Computed values

WC run on TiSiO4 (titanium orthosilicate) (F-43m, no. 216) finished: mean atomic volume = 20.7 Å3/atom
r2SCAN50 run on In6GaAs7 (R3m, no. 160) finished: calculated electronic band gap = 2.58 eV